First-principles data

DFT-r2SCAN predicts that orthorhombic Ti₅VIr₄ (Pmma) has a states at Fermi level with spin-orbit coupling of 0.80 per eV per atom and a cohesive energy with spin-orbit coupling of 6.11 eV/atom.

r2SCAN+rVV10 gives rhombohedral Cs₄CeAc₃Se₈ (R-3m) a nearest neighbours (Ce–Se) of 3.03 Å, a nearest neighbours (Ac–Se) of 3.11 Å and a nearest neighbours (Cs–Se) of 3.63 Å.